Computed values

compound & space group & case & method & net magnetization [Bohr magnetons per atom] \\
\hline
Ti3Co3Ge2Si & P-62m & +1% biaxial strain in the (0001) plane, other dimensions held & LDA & 0.09 \\
FeMoPPb & Pm, no. 6 & - & r²SCAN & 0.39 \\
CoCuAl2 & P4/mmm & at 4 GPa & PBEsol & 0.06 \\
TiGa2AlP4 & Pm & - & r²SCAN & 0.12 \\